DFT results

formula & case & functional & remark & result \\
\hline
Si(100)-(2×1), with one H on each dimer atom & C atom (in C9H24HfN3; bonded to 3 H and N; one of 3 alike) of the adsorbed product of the step Si-H* + Hf(NEtMe)4 → Si-Hf(NEtMe)3* + HNEtMe, coverage 0.85 per nm² & HSE06 ΔSCF on r2SCAN+rVV10 geometries & not checked against measurements; the product may have lower forms & core-level C 1s binding-energy shift (relative to C bonded to 3 H and N in gaseous Hf(NEtMe)4) -0.39 eV \\
SiO2 on the polar faces of 4H-SiC (model 2) & C atom (bonded to 1 H at 1.08 Å and 3 Si at 2.00 to 2.01 Å; 0.5 Å into the amorphous SiO2 from the interface at the Si face (0001) of 4H-SiC) in a stack & r2SCAN ΔSCF on HSE06 geometries & atoms' shifts narrowly missed their lab check; one small model of the interface; includes this model's interface dipole & core-level C 1s binding-energy shift (relative to the mean line inside the 4H-SiC) 0.41 eV \\